1. NaLiGa2Si4O12 (C2): HSE06 theoretical Eg 6.44 eV
2. BaCoTeO6 (P312): r²SCAN+U+rVV10 formation enthalpy -1.69 eV atom⁻¹
3. lanthanum thorium sulfide La2ThS5 (Pnma), (103) facet: r²SCAN (remark: perhaps lowered by a distortion) specific surface energy 0.72 J/m²
4. Cu2ZnSnTeSe3 (Cm): r²SCAN formation enthalpy -0.41 eV atom⁻¹